Task: estimate the DFT-HSE06 result for Ca2BiSbO6 (No. 148) (in the unit cell of Ba2BiSbO6).
Answer: mean distance to the nearest neighbour 2.163 Å and mean distance from the Ca site to its 3 nearest neighbours 2.444 Å

Q: What does DFT-PBEsol give for Sc4S3O3 (No. 5) (in the unit cell of Ti4S3O3)?
A: The mean distance to the nearest neighbour is 2.104 Å and the mean distance from the Sc site to its 6 nearest neighbours is 2.222 Å.

Q: What does DFT-r2SCAN give for NbTiN2 (Pmc21) (on the lattice of NbMoN2)?
A: The mean distance to the nearest neighbour is 2.192 Å and the mean distance from the Ti site to its 6 nearest neighbours is 2.192 Å.

Task: estimate the DFT-r2SCAN result for Sr2SbSnP (No. 11) (in the unit cell of Sr2SbSnAs).
Answer: mean distance to the nearest neighbour 2.842 Å and mean distance from the P site to its 6 nearest neighbours 2.984 Å

Q: What does DFT-r2SCAN give for ZnTe (F-43m) (+1.5% shear strain between [001] and [110])?
A: The mean distance to the nearest neighbour is 2.641 Å, the shortest distance from Zn to its first shell of neighbours is 2.641 Å and the longest distance from Zn to its first shell of neighbours is 2.654 Å.

Task: estimate the DFT-r2SCAN result for rock-salt aluminum nitride (sheared by +3.6% between the [110] and [001] axes).
Answer: mean distance to the nearest neighbour 2.017 Å, shortest distance from N to its first shell of neighbours 2.017 Å and longest distance from N to its first shell of neighbours 2.017 Å

Task: estimate the DFT-r2SCAN result for TiNbCu2 (P4/mmm) (on the lattice of TiNbZn2).
Answer: mean distance to the nearest neighbour 2.788 Å and mean distance from the Cu site to its 12 nearest neighbours 2.797 Å

Task: estimate the DFT-r2SCAN result for the vanadium palladium silicide V2PdSi2 (No. 71) (in the unit cell of Ti2PdSi2).
Answer: mean distance to the nearest neighbour 2.461 Å and mean distance from the V site to its 15 nearest neighbours 2.957 Å

Q: What does DFT-r2SCAN give for TiRuPdGa intermetallic (No. 119) (in the unit cell of ZrRuPdGa)?
A: The mean distance to the nearest neighbour is 2.756 Å and the mean distance from the Ti site to its 12 nearest neighbours is 2.836 Å.

Task: estimate the DFT-r2SCAN result for Ga3BAs4 (No. 160) (in the unit cell of Ga3BP4).
Answer: mean distance to the nearest neighbour 2.222 Å and mean distance from the As site to its first shell of neighbours 2.269 Å

Q: What does DFT-r2SCAN give for V2B3 (Cmcm) (+2% biaxial strain in the (001) plane, other dimensions held)?
A: The mean distance to the nearest neighbour is 1.962 Å, the shortest distance from B to its first shell of neighbours is 1.730 Å and the longest distance from B to its first shell of neighbours is 1.767 Å.

Q: What does DFT-r2SCAN give for the gallium aluminum bismuth antimonide GaAlBiSb (No. 9) (sheared by +1.5% between the [001] and [010] axes)?
A: The mean distance to the nearest neighbour is 2.685 Å, the shortest distance from Bi to its first shell of neighbours is 2.732 Å and the longest distance from Bi to its first shell of neighbours is 2.758 Å.

Q: What does DFT-PBEsol give for indium arsenate (No. 88) (in the unit cell of BiAsO4)?
A: The mean distance to the nearest neighbour is 1.854 Å and the mean distance from the In site to its 8 nearest neighbours is 2.425 Å.

Task: estimate the DFT-r2SCAN result for Nb2Ru intermetallic (No. 164) (in the unit cell of Hf2Ru).
Answer: mean distance to the nearest neighbour 2.806 Å and mean distance from the Nb site to its 14 nearest neighbours 3.066 Å

Task: estimate the DFT-r2SCAN result for HfZnBi (I4/mmm) (on the lattice of TiZnBi).
Answer: mean distance to the nearest neighbour 2.787 Å and mean distance from the Hf site to its 12 nearest neighbours 2.965 Å

Task: estimate the DFT-r2SCAN result for Si7C (Amm2) (+1.12% shear strain between [100] and [001]).
Answer: mean distance to the nearest neighbour 2.142 Å, shortest distance from C to its first shell of neighbours 1.995 Å and longest distance from C to its first shell of neighbours 2.151 Å